Calculations on In$_3$Te$_2$ [R$\bar{3}$m] with DFT (r2SCAN) yield a net magnetic moment μ of 0.00 μB per atom.
With DFT (r2SCAN), we obtain for AlTa$_3$O$_9$ [P$\bar{6}$c2] a net magnetic moment μ of 0.00 μB per atom.
With DFT (r2SCAN), we obtain for LiBaAgAs$_2$ [I$\bar{4}$m2] a net magnetic moment μ of 0.00 μB per atom.
Calculations on Th$_4$AlAs$_3$ [P2/c] with r²SCAN+rVV10 yield a net magnetic moment μ of 0.00 μB per atom.
With DFT (r2SCAN), we obtain for Li$_2$ZnGeO$_4$ [Pc] a net magnetic moment μ of 0.00 μB per atom.
Calculations on Ag$_2$ZnSiTe$_4$ [I$\bar{4}$] with HSE06+D3 yield a net magnetic moment μ of 0.00 μB per atom.
Calculations on CuMn$_2$V$_3$(PO$_4$)$_6$ [P1] with hybrid DFT (HSE06) (remark: the magnetic order is undecided) yield a net magnetic moment μ of 0.00 μB per atom.
Calculations on Mg$_4$VO$_5$ [C2/m] with r²SCAN+U yield a net magnetic moment μ of 0.00 μB per atom.
Calculations on ThOsSi$_3$ [I4mm] with DFT (r2SCAN) yield a net magnetic moment μ of 0.00 μB per atom.
With DFT (r2SCAN), we obtain for LuCoGe [Pnma] a net magnetic moment μ of 0.00 μB per atom.
With DFT (r2SCAN), we obtain for SrYRh$_4$ [F$\bar{4}$3m] a net magnetic moment μ of 0.00 μB per atom.
With hybrid DFT (HSE06), we obtain for spinel Sn$_3$N$_4$ [Fd$\bar{3}$m] a net magnetic moment μ of 0.00 μB per atom.